DD-PBE0 on HSE06 geometries predicts that the Zr$_{\mathrm{Hf}}$-N$_{\mathrm{i}}$ associate in m-HfO$_2$ (charge +2, spin 1/2, about C1 symmetry, nucleus: Hf with 7 O at 2.03 to 2.43 Å, 3.28 Å from the atom with the most spin) has a net spin on the atom (in its Voronoi cell) of 0.007 electrons.
r2SCAN on HSE06 geometries gives the Sc$_{\mathrm{Si}}$-Sc$_{\mathrm{Si}}$ associate in 4H-CSi (P6$_3$mc) (4H polytype, charge -1, spin 1/2, on the quasi-cubic site of Si and the quasi-cubic site of Si, about C1 symmetry, nucleus: C with 4 Si at 1.89 to 1.92 Å, 3.04 Å from the atom with the most spin) a net spin on the atom (in its Voronoi cell) of 0.040 electrons.